## monoclinic ZrO2 in P21/c, F_O, charge 0, spin 1/2, on the O site with 3 Zr at a mean 2.09 Å, about C1 symmetry, nucleus: Zr with 7 O at 2.03 to 2.29 Å, 3.95 Å from the atom with the most spin
r²SCAN on HSE06 geometries results
remark: hardly checked against measurements for such a metal; the orbital term is left out, and may be large; the isotropic part lacks core polarization; in a test radical the isotropic part was over 25% off the all-electron value
axial ⁹¹Zr hyperfine coupling b (A∥ = a + 2b): 0.97 MHz

## amorphous Si3N4, one Ne atom
rev-vdW-DF2 on r²SCAN+rVV10 geometries results
remark: not checked against measurements; a learned potential made the glass
solution energy at the lowest site (from the free gas, negative if bound, median over 5 cells): 0.29 eV

## the gas-phase oxidative addition Ru(CO)4 + HCl → RuHCl(CO)4
ωB97X-D3(BJ) results
Hirshfeld charge on the Ru in the first reactant: 0.13 e
Cl-H distance (reacting bond in the second reactant): 1.28 Å
Cl-H Mayer bond order (reacting bond in the second reactant): 0.99
Hirshfeld charge on the Cl in the second reactant: -0.13 e

## amorphous SiO2 film surface with an areal OH density of 4.1/nm², tetrakis(dimethylamido)zirconium adsorbed on a full inhibitor layer of acetic acid (bound by AcOH + OH* → C2H3O2* + H2O; 3.4 per nm²), 1.45 nm² supercell
ωB97M-V//r²SCAN+rVV10 results
remark: not checked against measurements; one patch of a glass that a learned potential made; the slab has a lower form
molecular adsorption energy (negative if bound): -1.18 eV

## adsorbate-free Cu (111) facet, O atom (bonded to 3 Cu of the surface) of adsorbed atomic O, surface coverage 1.14 nm⁻²
r²SCAN on r²SCAN+rVV10 geometries results
Bader charge of O (ground state): -0.97 e
Bader charge of O (with the core hole, counting its charge): -0.72 e
adsorbate's gain of Bader electrons with the core hole (which overstates the charge transfer): 0.76

## monoclinic HfO2 in P21/c, interstitial Ta, charge 0, spin 1/2, about C1 symmetry, nucleus: O with 4 Hf at 2.13 to 2.31 Å and 1 Ta at 2.19 Å, 2.19 Å from the atom with the most spin
PBEsol on HSE06 geometries results
isotropic ¹⁷O hyperfine coupling a: -19.6 MHz
axial ¹⁷O hyperfine coupling b (A∥ = a + 2b): -1.08 MHz
quadrupole coupling eQVzz/h of ¹⁷O: 1.85 MHz
net spin on the atom (in its Voronoi cell): 0.015 electrons

## non-crystalline Al2O3, reaction Al-O + CH3OH → Al-OCH3 + H-O of one molecule with one Al-O bond, one typical site with d(Al–O) = 1.91 Å, CN(attacked Al) = 5 O, CN(leaving O) = 4 Al, ∠Al–O–Al = 91°, 92° and 156° to this bond
r²SCAN+rVV10 results
remark: this method missed its lab check on reaction energies; a learned potential made the glass; other bonds change too; the search is unsure in glasses with a metal; the attacked bond doesn't fully break; includes a lasting rearrangement of the glass
free energy of reaction (each gas at 1 bar, 25 °C): 4.09 eV
free energy of reaction (each gas at 1 bar, 400 °C): 4.88 eV
free energy of reaction (each gas at 1 bar, 900 °C): 5.90 eV

## bilayer of WSSe (Se-W-S from the bottom) on MoSe2 midway between AbA BcB and AbA CaC stacking, registry given bottom first, anions in caps, strained to a shared lattice constant a
rev-vdW-DF2 in Quantum ESPRESSO on VASP's geometries results
remark: not checked against measurements; sensitive to the choice of valence shells
energy relative to AbA BcB stacking: 12.58 meV per unit cell